Calculations on chalcopyrite MgSiAs2 in I-42d with PET-MAD-S 1.6 (machine-learned potential) yield an E_f of -0.41 eV per atom.

With MACE-MPA-0 (machine-learned potential), we obtain for orthorhombic YSi₂ in Cmcm an E_f of -0.52 eV per atom.

Calculations on orthorhombic Pb₂Sn₄ZnCdTe₈ in Fmmm with DFT-r2SCAN yield an E_f of -0.32 eV per atom.

With r2SCAN+D3(BJ), we obtain for monoclinic LiLa₂NbO₆ in P2₁/c an E_f of -3.37 eV per atom.

Calculations on trigonal MgZn₅Se₄Te₂ in P31m with DFT-PBEsol yield an E_f of -0.65 eV per atom.

Calculations on CaMg2Co in Cmcm with DFT-r2SCAN yield an E_f of 0.18 eV per atom.

With DFT-r2SCAN, we obtain for Y6Rh2Al5SnGe4 in Amm2 an E_f of -0.93 eV per atom.

With DFT-PBEsol, we obtain for tetragonal Cr₂NiAu in P4/mmm an E_f of 0.17 eV per atom.

With DFT-r2SCAN, we obtain for monoclinic In₈P₃Sb₅ in Cm (Cm order with 29% unlike pairs) an E_f of -0.25 eV per atom.

With DFT-r2SCAN, we obtain for tetragonal RbCdCl₂Br in P4/mmm an E_f of -1.66 eV per atom.

Calculations on trigonal Sr₃Ag₂Zn₂Sb₄ in P-3m1 with DFT-r2SCAN yield an E_f of -0.74 eV per atom.

Calculations on tetragonal WPd₂Pt in I4/mmm with MACE-MPA-0 (machine-learned potential) yield an E_f of -0.11 eV per atom.

With RPA@r2SCAN, we obtain for WCu2Al in P4/mmm an E_f of 0.08 eV per atom.

Calculations on tetragonal MnCo₄Ge₆ in I-42m with SevenNet-l3i5 (machine-learned potential) yield an E_f of -0.19 eV per atom.

Calculations on MoMnGaC in P-3m1 with DFT (LDA) (remark: doubtful: it includes the strain energy of another functional's geometry) yield an E_f of -0.15 eV per atom.

Calculations on trigonal BaCuO₆I in P-31m with WC (remark: doubtful: it includes the strain energy of another functional's geometry) yield an E_f of -0.82 eV per atom.

Calculations on orthorhombic Fe₃SiO in Cmcm with DFT-r2SCAN yield an E_f of -0.40 eV per atom.

With DFT (LDA), we obtain for cubic VPt₇ in Fm-3m (remark: doubtful: it includes the strain energy of another functional's geometry) an E_f of -0.17 eV per atom.

Calculations on rhombohedral Hf₂Zr₂CN₃ in R-3m with rev-vdW-DF2 yield an E_f of -1.84 eV per atom.

Calculations on orthorhombic Ce₂GaAl₄Si in Amm2 with DFT-r2SCAN yield an E_f of -0.47 eV per atom.

With r2SCAN+D3(BJ), we obtain for monoclinic PtPdSe₃S in C2/m (P-1 order with 46% unlike pairs) an E_f of -0.39 eV per atom.

Calculations on cubic ScRhNiSn in F-43m with DFT-r2SCAN yield an E_f of -0.70 eV per atom.

Calculations on trigonal Hf₂ZrSe₄Te₂ in P-3m1 with SCAN+rVV10 yield an E_f of -1.28 eV per atom.

Calculations on rhombohedral AgCu₈ in R-3 with DFT-PBEsol yield an E_f of 0.05 eV per atom.